IInO (Pmmn) by DD-r2SCANH with spin-orbit coupling -> calculated band gap 2.5 eV
Zn2P2Se6 (P-31m) by HSE06 -> calculated band gap 1.9 eV
Cs$_{2}$PtS$_{2}$ (Immm) by HSE06 -> calculated band gap 2.4 eV
In3AsSe3 (Cm) by DD-r2SCANH with spin-orbit coupling -> calculated band gap 1.5 eV
Li2EuGeS4 (I-42m) by r2SCAN -> calculated band gap 0.4 eV; vs measured: band gap 2.54 eV (tetragonal)
Ba3GaN3 (P63/m) by HSE06 -> calculated band gap 1.2 eV
AlBe$_{2}$LiS$_{4}$ (I-4) by DD-r2SCANH -> calculated band gap 4.9 eV
B$_{4}$F$_{3}$N$_{3}$ (P-62m) by HSE06 -> calculated band gap 5.8 eV
anti-Ruddlesden–Popper Bi$_{2}$Ca$_{4}$O by HSE06 -> calculated band gap 1.4 eV
KSe (P-62m) by HSE06 -> calculated band gap 1.7 eV
Dion–Jacobson phase CsNb$_{3}$O$_{10}$Sr$_{2}$ by r2SCAN -> calculated band gap 2.0 eV
Al$_{5}$Mg$_{3}$N$_{12}$Si$_{3}$Y (P1) by HSE06 -> calculated band gap 5.0 eV
6H-Cl$_{3}$MgRb (P6$_{3}$/mmc) by HSE06 -> calculated band gap 6.3 eV
C$_{4}$H$_{5}$O$_{2}$N$_{3}$ (P1) by r2SCAN+D4 -> calculated band gap 2.5 eV
NaO$_{6}$VW (P-1) by HSE06 -> calculated band gap 4.5 eV
As$_{2}$CdMg$_{2}$ (P-3m1) by HSE06 -> calculated band gap 0.8 eV
K$_{4}$MgMoN$_{4}$ (Pban) by PBEsol -> calculated band gap 2.0 eV
ScTa2NSe5 (P-1) by HSE06 -> calculated band gap 0.0 eV
NaAl11O17 (P63/mmc) by HSE06 -> calculated band gap 6.5 eV; vs measured: band gap 6.0 eV (β-alumina)
Ca$_{2}$O$_{5}$W (C2/c) by r2SCAN -> calculated band gap 3.6 eV
N$_{3}$Na (P-6m2) by HSE06 -> calculated band gap 4.6 eV
Sc2Br5Cl (Cm) by r2SCAN+D4 -> calculated band gap 3.3 eV
ordered Na$_{0.25}$Li$_{0.75}$H (Cmmm) by r2SCANh -> calculated band gap 4.8 eV
Li$_{8}$O$_{6}$Si (Cm) by HSE06 -> calculated band gap 6.3 eV
RbCa2Sb3O10 (P4/mmm) by HSE06 -> calculated band gap 1.7 eV
BF$_{4}$Li (I4$_{1}$/a) by HSE06 -> calculated band gap 11.0 eV
SrCa2In2Ge (Cmcm) by r2SCAN -> calculated band gap 0.0 eV
Ca$_{4}$N$_{4}$Ti (P-1) by HSE06 -> calculated band gap 2.5 eV
I$_{8}$MgPb$_{3}$ (R-3m) by HSE06 -> calculated band gap 3.0 eV
BaO$_{8}$SnV$_{2}$ (C2/m) by HSE06 -> calculated band gap 4.8 eV
Cs$_{2}$Cu$_{2}$SnTe$_{4}$ (C222) by r2SCAN+rVV10 -> calculated band gap 0.2 eV
Br$_{10}$PtSc$_{6}$ (P-1), start: r²SCAN by GW (G₀W₀@r2SCAN) -> calculated band gap 1.5 eV